{"compound": "Ga2In2SSe2Te", "space_group": "Pm", "method": "DFT (r2SCAN)", "remark": "doubtful: it includes the strain energy of another functional's geometry", "In4TeSe2S–Ga4TeSe2S mixing energy (Pm endmembers as reference) [meV atom⁻¹]": 21.51}
{"compound": "AlIn2PSb2", "space_group": "Cm", "system": "neutral Sb-site vacancy (site 1 of 4), 36-atom host supercell, chemical potentials taken from the elemental phases", "method": "DFT-PBEsol", "ΔE_f [eV]": 1.87}
{"compound": "Fe25Ir2", "space_group": "I4/mmm", "system": "intermediate pair", "method": "PBEsol+DMFT", "largest long-lived d-shell local moment in the paramagnetic state [μB]": 0.666, "largest instantaneous d-electron local moment [μB]": 1.956}
{"compound": "Ba2MnS3", "space_group": "Pnma", "system": "Al-for-Mn substitution, with 25% aluminum", "method": "r2SCAN+rVV10", "remark": "not the ground state; doubtful: the moment doesn't fit the electron count, so bands are partly filled on this k-mesh", "total magnetization of the cell [μB]": 14.4, "highest spin moment of any atom [μB]": 4.277}
{"compound": "AlTi4", "space_group": "Imma", "system": "(100) facet, slab thickness = 4.4 Å", "method": "r2SCAN+D3(BJ)", "computed E_gap [eV]": 0.00}
{"compound": "Ag2GeMgTe4", "space_group": "I-42m", "system": "(100) facet, slab thickness = 15.8 Å", "method": "WC", "E_vac − E_CBM [eV]": 5.12}
{"compound": "Rh2TaZn", "space_group": "I4/mmm", "method": "DFT-PBEsol", "Debye characteristic temperature from elastic data [K]": 361.6}
{"compound": "InRu2Y3", "space_group": "P4/mmm", "system": "(101) facet, slab thickness = 9.8 Å", "method": "DFT-PBEsol", "WF [eV]": 3.65}